Within r2SCAN on r2SCAN+rVV10 geometries, a C atom (bonded to H and 2 C, and to Ru of the surface; one of 2 alike) of intact adsorbed pyridine on bare Ru(0001) (coverage 0.99 per nm²) is found to have a Bader charge of C (ground state) of -0.12 e, a Bader charge of C (with the core hole, counting its charge) of -1.23 e and an adsorbate's gain of Bader electrons with the core hole (which overstates the charge transfer) of 0.85. Rh(211) with adsorbed CH was studied in rev-vdW-DF2, where its net Bader charge on the adsorbate equals -0.39 e, its work function change on adsorption (one adsorbate per 1.07 nm²) equals -0.09 eV and its highest harmonic wavenumber of the adsorbate equals 2894 cm-1. the aqueous conversion of [Si(C3H5O3)(OH)3] (tetrahedral, singlet, ligand bound by 1 alcohol O, protonated at carboxyl O) to [Si(C3H4O3)(OH)2] (tetrahedral, singlet, ligand bound by 1 alcohol O and 1 carboxyl O) (balanced by liquid water; ligand, in any protonation state: L-lactate) was studied in ωB97M-V/SMD//B3LYP-D4 with no outer waters (remark: not checked against measurements), where its standard Gibbs energy change at 25 °C equals 5.6 kJ/mol. B in an interstitial position in cubic TiN (space group Fm-3m, No. 225) (most stable site, B taken from α-rhombohedral B) was studied in PBEsol on rescaled r2SCAN geometries (remark: not checked against measurements), where its solution energy (without zero-point energy) equals 4.71 eV. HfCl4 adsorbed on a full inhibitor layer of trichloro(propyl)silane (bound by Si(nPr)Cl3 + H* → SiC3H7Cl2* + HCl; 2.6 per nm²), less one molecule per cell, on amorphous Si3N4 with 4.3 NH2 and 4.3 NH per nm² (1.16 nm² cell, gas at 10 Pa) was studied in transition-state theory on HSE06-D3(BJ)//r2SCAN+rVV10 (remark: not checked against measurements; one patch of a glass that a learned potential made; the slab has a lower form; with estimated vibrations), where its log10 of the equilibrium fractional coverage by the intact molecule, ignoring reactions (250 °C) equals -8.4. Within optB88-vdW//rev-vdW-DF2, AlH2(CH3O)/Al3Ta(110) (Al-terminated) (remark: the same calculation in rev-vdW-DF2 missed its lab check) is found to have an adsorption energy (negative if bound) of -2.46 eV and a formation energy (against Al(s), CH4(g), H2O(g) and H2(g)) of -1.46 eV. Within ωB97M-V/SMD//B3LYP-D4, the aqueous cleavage of the Ge-O bond of Ge(GeH3)3-OH (a cluster model of germanium) by HCl (3 further explicit waters, etchant at 1 mol/L, its parts already together, direct path with no adduct) (remark: this method missed its lab check) is found to have a Gibbs energy of the reactant complex relative to the separated reactants (25 °C) of 3.8 kJ/mol, a Gibbs energy of the transition state relative to the separated reactants (Ge-Cl forms, Ge-O breaks and 2 H transfers, 25 °C) of 24.0 kJ/mol and a Gibbs energy of the product complex relative to the separated reactants (25 °C) of -17.2 kJ/mol. Within transition-state theory with Eckart tunneling on ωB97M-V//ωB97X-D3(BJ), the ligand redistribution MoO2I2(g) + Al(CH3)3(g) → MoO2(CH3)I(g) + Al(CH3)2I(g) (remark: not checked against measurements; overstated, as the saddle lies below the reactants) is found to have a log10 of the rate constant in cm³ molecule⁻¹ s⁻¹ (100 °C, high-pressure limit) of -11.9, a log10 of the rate constant in cm³ molecule⁻¹ s⁻¹ (200 °C, high-pressure limit) of -12.7, a log10 of the rate constant in cm³ molecule⁻¹ s⁻¹ (300 °C, high-pressure limit) of -13.1 and a log10 of the rate constant in cm³ molecule⁻¹ s⁻¹ (400 °C, high-pressure limit) of -13.4. Within r2SCAN+rVV10, ClF3 adsorbed on the amorphous InGaZnO4 surface carrying 6.9 OH per square nanometre (intact molecule, surface coverage 0.86 nm^-2) (remark: one small patch, and a learned potential made the glass; the surface is metastable, as it has a lower form; at best metastable, as a reacted form is lower in r2SCAN+rVV10) is found to have a deformation energy of the surface of 0.38 eV, a deformation energy of the adsorbate of 0.32 eV, an interaction energy of the deformed adsorbate and surface of -1.98 eV, a nonlocal dispersion term of the adsorption energy of -0.29 eV, a zero-point energy change on adsorption of 0.02 eV and a highest harmonic wavenumber of the adsorbate of 613 cm-1. Within r2SCAN+SOC, orthorhombic Mo2CoB2 (space group Immm, No. 71) (r²SCAN geometry, a < b < c setting) is found to have a mean Fermi velocity of 3.78 ×10⁵ m/s. The reaction Al-O + H2O → Al-OH + H-O of one molecule with one Al-O bond in amorphous Al2SiO5 (at one 1.81 Å bond picked as typical, with the attacked Al bonded to 4 O, and the leaving O to 3 Al at angles of 110° and 115° to the bond) was studied in rev-vdW-DF2 on r2SCAN+rVV10 geometries (remark: barely checked against measurements; a learned potential made the glass; other bonds change too; probably about 0.2 eV too low, to judge by coupled cluster on molecules; the search is unsure in glasses with a metal; the attacked bond doesn't fully break), where its transition-state energy (relative to the free gas and the empty glass) equals 1.71 eV. Mg in place of Al at the 180° domain wall on (10-10) in wurtzite AlN (the zigzag inversion boundary IDB*, at +4% biaxial strain across the polar axis, charge -1, one defect per 94 Å² of wall, wall moving held flat) was studied in PBEsol on r2SCAN+rVV10 geometries (remark: not checked against measurements; uncorrected for its images' field, which can attract the wall), where its barrier for the wall to step through the defect (easier direction) equals 1.634 eV, its barrier for the wall to step through the defect (harder direction) equals 1.836 eV, its highest overall climb for the wall to pass the defect (easier direction) equals 1.913 eV and its highest overall climb for the wall to pass the defect (harder direction) equals 1.923 eV.